Formula & Space group & System & Theory & Remark & Solute-induced relative change in the host's ideal strength in tension [%] \\
\hline
aluminium nitride (AlN) & P6$_{3}$mc & ordered alloy with oxygen at a site fraction x = 1/8 on the nitrogen sublattice, wurtzite structure, neutral Al8N7O cell of symmetry P1, in tension along [0001], other stresses relaxed & RPBE & not checked against measurements; may be of another magnetic state; the cell distorts with no load, and only one orientation of that was followed; a metastable form, as the cell has a lower one with no load; earlier instabilities weren't tested & -33.8 \\